Simulation summary

Compound  System  Method  Remark  Piezoelectric constant e33 [C/m²]  Piezoelectric constant e31 [C/m²]  Piezoelectric constant e32 [C/m²]  Piezoelectric constant e15 [C/m²]  Piezoelectric constant e24 [C/m²]
Hf0.5Zr0.5O2:Ga (Pca2₁, 18.8% cation-site substitution, 4.69% of O sites vacant for charge balance)  stress-free, one quasi-random Hf13Zr13Ga6O61 cell, single domain, axis 1 the long one and 3 along the polarization as counted from fluorite  GGA-PBEsol  not checked against measurements  -1.41  -0.75  -0.99  0.02  0.55
HfO2:Sr (Pca2₁, 6.25% cation-site substitution, 3.12% of O sites vacant for charge balance)  (001) film at +2% biaxial strain, one quasi-random Hf30Sr2O62 cell, single domain, axis 1 the long one and 3 along the polarization as counted from fluorite  GGA-PBEsol  not checked against measurements  -1.93  -2.72  -2.02  -0.72  0.28